First-principles data

| Compound | Case | Theory | Remark | q (E_VBM ≤ E_F ≤ E_CBM, GaN) [e] |
|---|---|---|---|---|
| V_N–O complex near the Si3N4/polar GaN interface | Si3N4/GaN interface 1, gallium-polar (0001) orientation of the GaN, 3.9 Å into the GaN | hybrid DFT (HSE06) | one site in one model; shallow levels aren't counted | 1 |